Formula; System; Theory; Remark; Net spin on all the C atoms [electrons]; Net spin on all the N atoms [electrons]; Net spin on all the Si atoms [electrons]
4H-SiC; C_i-N_i complex, 4H stacking, Q = 0, electron spin 1/2, roughly C1 defect geometry; DFT-HSE06; this charge is never the stable one; 0.77; 0.01; 0.22